Calculated properties

* amorphous HfO2 surface with an OH density of 6.7 nm⁻², reaction [C5H13O2Si]* + MoCl5 → Cl* + [C5H13O2Si]MoCl4* at a full inhibitor layer of trimethoxy(propyl)silane (bound by Si(nPr)(OMe)3 + H* → SiC5H13O2* + CH4O; 2.5 per nm²), 1.19 nm² cell: rev-vdW-DF2//r²SCAN+rVV10 (remark: not checked against measurements; its electronic state is in doubt; one patch of a glass that a learned potential made) energy of the adsorbed products relative to the separated reactants 0.68 eV
* dried amorphous SiO2 surface exposing strained Si sites (free OH density 1.4 nm⁻²), reaction O-H* + Ru(tmm)(CO)3 → O-Ru(CO)3(tmm·H)* (Ru(tmm)(CO)3 = tricarbonyl(trimethylenemethane)ruthenium) at a full inhibitor layer of butanethiol (bound by BuSH → C4H9S* + H*; 0.7 per nm²), 1.45 nm² cell: r²SCAN+rVV10 (remark: not checked against measurements; one patch of a glass that a learned potential made; the slab has a lower form) energy of the adsorbed products relative to the separated reactants -0.90 eV